We ran r2SCAN on Ba₂LaCeTi₂N₆ (space group P2₁) and found that its bulk modulus B is 91 GPa. When K2SnTe5 (space group I4/mcm) is calculated with r²SCAN+rVV10, the bulk modulus B is 21 GPa. We ran r2SCAN on a (110) slab of Th₃Pt₃Sb₄ (space group I4̄3d) (another cut) (remark: may be polar) and found that its surface energy σ is 1.33 J m⁻². We ran r2SCAN on ZrSi₇ (space group Cmcm) and found that its bulk modulus B is 103 GPa. We ran r2SCAN on Hf₅B₆ (space group Cmmm) and found that its theoretical E_gap is 0.00 eV. We ran r2SCAN on a (010) slab of Fe₂Pd₇ (space group Fmmm) and found that its vacuum work function is 4.66 eV. We ran r²SCAN+rVV10 on a (101̄3) slab of CsBiTe₂ (space group P6₃/mmc) and found that its ionisation energy is 4.20 eV. When TiFeCo2 (space group P4/mmm) is calculated with r2SCAN, the E_form is -0.26 eV/atom.